First-principles data

SnCl4 on (1×1)-H/Ru(0001), H at fcc sites, 0.99 intact molecules per nm² by r2SCAN+rVV10 (remark: not checked against measurements) -> binding energy to the surface (negative if bound) -0.49 eV
4H-carborundum, silver at the silicon position, h configuration on the Si sublattice, M(q = -1) = 2 μ_B, M(q = -2) = 1 μ_B by DFT (r2SCAN) (remark: the spin is unsure; such energies were too low in their lab check) -> vertical luminescence energy for conduction-band electron capture, initial defect charge -1 0.66 eV, vertical defect-to-conduction-band transition energy, initial charge -2 1.14 eV, E_em for hole capture at q = -2 (vertical, if radiative) 1.47 eV, vertical absorption energy for exciting a valence band electron to the defect at charge -1 1.95 eV
β-Si3N4(0001) with 6.0 OH and 6.0 NH per nm², reaction O-H* + Ru(acac)2(CO)2 → O-Ru(acac)(CO)2* + Hacac (Ru(acac)2(CO)2 = bis(acetylacetonato)dicarbonylruthenium), 1.50 nm² cell, gas at 10 Pa by transition-state theory on r2SCAN+rVV10 (remark: this method missed its lab check on sticking probabilities; the saddle may be that of another motion; the slab has a lower form) -> Arrhenius activation energy of the reaction from the adsorbed state at 250 °C 1.18 eV, base-10 logarithm of the Arrhenius A factor for reaction from the adsorbed precursor state in s⁻¹ at 250 °C 13.2, log10 of the rate constant from the adsorbed state in s⁻¹ at 250 °C 1.8, log10 of the reverse rate constant in s⁻¹ at 250 °C 9.5, log10 of the fraction of impinging molecules that react at 250 °C -10.1
CH3-terminated amorphous SiO2 (4.1 Si-CH3 nm⁻²), N atom (in a molecule with no bond to the surface; bonded to H and 2 C; donating an H bond to O) of intact adsorbed imidazole, surface coverage 0.69 nm⁻² by r2SCAN ΔSCF on r2SCAN+rVV10 geometries (remark: not checked against measurements; one small patch, and a learned potential made the glass) -> core-level N 1s binding-energy shift (relative to N bonded to H and 2 C in gaseous imidazole) -1.63 eV, initial-state part of the N 1s shift (relative to N bonded to H and 2 C in gaseous imidazole) -0.57 eV, final-state (screening) part of the N 1s shift (relative to N bonded to H and 2 C in gaseous imidazole) -1.06 eV